We ran DFT (PBEsol) on Al₆Cu (space group No. 148) and found that its mass density is 3.477 g cm⁻³, its nearest-neighbor distance averaged over all atoms is 2.720 Å, its lattice parameter a is 7.420 Å, its unit cell dimension c is 6.774 Å and its average distance from the Cu site to its 12 nearest neighbors is 2.776 Å.
When zinc-blende ZnS (space group F-43m) (at 5 GPa) is calculated with DFT (PBEsol), the bulk elastic modulus is 102 GPa. In experiments on ZnS (sphalerite, F-43m) at ambient pressure, the bulk modulus is 75.2 GPa (isotropic polycrystal average).